formula  case  functional  remark  ΔE_sub [eV]
C14 Laves phase Co2Nb  Ir-for-Co substitution (site 1 of 2), substituted fraction x = 1/24  r²SCAN  -  -0.63
fluorite-type In2Pt  W-for-Pt substitution, substituted fraction x = 1/8  optB88-vdW  doubtful: it includes the strain energy of another functional's geometry  4.14